Computed values

r2SCAN + spin-orbit coupling gives FeHf6Sn2 in P-62m an orbital contribution to the Fe magnetic moment with spins oriented along the c axis of 0.036 Bohr magnetons. r2SCAN meta-GGA predicts that magnesium hydroxyphosphate in Pnma (at 300 kelvin) has a lattice thermal conductivity including grain-boundary scattering (100 nm grains) of 4.6 W/(m·K) and a heat-capacity-weighted anharmonic phonon linewidth as a percentage of frequency of 1.6. r2SCAN + spin-orbit coupling predicts that CuMnS4Sb in Imma has an orbital contribution to the Mn magnetic moment with spins oriented along the c axis of 0.000 Bohr magnetons and an orbital moment per Mn atom (M ∥ a) of 0.005 Bohr magnetons. r2SCAN meta-GGA predicts that Ge2HoIr in Immm has an electric field gradient Vzz at Ir of -15.1 ×10²¹ V/m², a η of the EFG at Ir of 0.72, a size of the Ir NMR quadrupolar coupling CQ of 298 MHz and a highest ν_NQR(Ir) of 162 MHz. HSE06 + spin-orbit coupling predicts that NaPZn in P4/nmm has a Seebeck coefficient along c at zero doping and T = 900 K of -365 μV/K. HSE06 + spin-orbit coupling gives holes in AgCu2SbSe4 in I-42m a thermopower at 600 K for a doping level of 1e+18 cm⁻³ of 12 μV/K, a thermopower at 600 K for a doping level of 1e+19 cm⁻³ of 372 μV/K, a thermopower at 600 K for a doping level of 1e+20 cm⁻³ of 216 μV/K and a thermopower at 600 K for a doping level of 1e+21 cm⁻³ of 97 μV/K. r2SCAN + spin-orbit coupling predicts that Co3Mg2Sn in P6_3/mmc has a magneto-crystalline anisotropy energy density K_MCA of 2.72 MJ/m³, a magnetic anisotropy energy (MAE) of 0.52 meV per magnetic atom, an anisotropy field Ba of 12 T, a magnetic hardness parameter √(K/(μ₀M_s²)) of 3.19 and a theoretical (BH)_max of 67 kJ/m³. r2SCAN meta-GGA predicts that Ga2SnSr6 in Immm has a V/N of 37.9 Å3/atom. r2SCAN with HSE06 band edges predicts that substitutional vanadium on the yttrium site in Cs3O8P2Y in P2_1 (at (0.16, 0.15, 0.66), Wyckoff 2a) has an E_ZPL (electron capture, initial charge +1) of 3.64 eV, a Franck–Condon shift for electron capture at charge +1 of 1.17 eV, a mean phonon energy Eph for capture of an electron by the +1 charge state of 94 meV, a classical nonradiative multiphonon (NMP) barrier for electron capture in charge state +1 of 1.31 eV, an emission peak energy for radiative electron capture in charge state +1 of 2.47 eV and a full width at half maximum of the emission band at 300 K for electron capture at charge +1 of 0.80 eV. r2SCAN meta-GGA gives amorphous Sc2O3 on InP (remark: a learned potential made the glass; this method failed its lab check) a volumetric mass density of the gate dielectric of 3.718 g/cm³ and an optical permittivity of the dielectric of 4.258. r2SCAN with HSE06 band edges predicts that Mn on Ga's site in ZnInGaO4 in R3m (remark: further charges may be stable) has a double donor level (+2/+1) above Ev of 0.46 eV. r2SCAN + spin-orbit coupling gives hole-type charge carriers in type-II clathrate germanium in Fd-3m (remark: The undoped crystal's own electrons and holes change the coefficient by 10 μV/K or more up to 10¹⁸ per cm³ at 900 K, and the second set's often at heavier doping and lower temperature too. Those values hang on the gap, and on giving electrons and holes the same relaxation time. r2SCAN usually makes a gap too narrow. In the DFT code and without spin-orbit coupling, HSE06 gives these bands a gap of 1.43 eV) a max. power factor/τ (T = 600 K) of 33 ×10¹⁰ W/(m K² s) and a max. power factor/τ (T = 900 K) of 45 ×10¹⁰ W/(m K² s). r2SCAN+U predicts that lithium manganese sulfate in P2_1/c (at 300 kelvin) has a κL ∥ a (within one 100 nm grain) of 2.5 W/(m·K), a κL along b in a single 100 nm grain of 1.9 W/(m·K) and a c-axis κph within one 100 nm crystallite of 2.2 W/(m·K). r2SCAN + spin-orbit coupling gives Co3PtV2 in Cmmm a magneto-crystalline anisotropy energy density K_MCA of 0.88 MJ/m³ and a magnetic anisotropy energy (MAE) of 0.13 meV per magnetic atom. r2SCAN with HSE06 band edges gives Al on Ti's site in PdTiO4 in I41md (in equilibrium with the phases into which the crystal would decompose) (remark: further charges may be stable) a defect formation energy of the 0 charge state for EF at the valence band edge of 1.41 eV and a defect formation energy of the -1 charge state for EF at the valence band edge of 1.52 eV. r2SCAN + spin-orbit coupling predicts that Co4SrZn8 in I4/mmm has an orbital contribution to the Sr magnetic moment with spins oriented along the c axis of -0.001 Bohr magnetons and an orbital moment per Sr atom (M ∥ a) of -0.002 Bohr magnetons.